First-principles data

shorted capacitor of tetragonal (P4mm) PbTiO3 (001) between Ru(0001) electrodes, 11 cation planes thick, ending in TiO2, hcp Ru strained to fit the film, abrupt single-domain model by r²SCAN+rVV10 (remark: this method missed its lab check; a band edge is near the Fermi level in r2SCAN+rVV10, so carriers may spill into the film; includes any change in the interface's bonding) -> effective screening length of the electrodes 0.009 Å